Calculated properties

compound & symmetry & case & theory & result \\
\hline
tetragonal Nb3 Zr4 & I4/mmm & on the lattice of Ta4Nb3 & HSE & density of states N(E) averaged over approximately EF ± 0.2 eV 1.396 states/eV per atom \\
MoWC2 & P63/mmc & - & SCAN & density of states N(E) averaged over approximately EF ± 0.2 eV 0.259 states/eV per atom \\
beta1-Ni3Si & - & - & r²SCAN & density of states N(E) averaged over approximately EF ± 0.2 eV 0.548 states/eV per atom; Fermi-surface average of vF 1.572 10⁵ m/s; free-carrier plasma energy averaged over all directions 1.973 eV; orientation-averaged ρλ product 22.72 10⁻¹⁶ Ω m² \\
tetragonal Hf1 Nb1 O4 & I-4m2 & at 4 GPa & HSE03 & density of states N(E) averaged over approximately EF ± 0.2 eV 0.576 states/eV per atom \\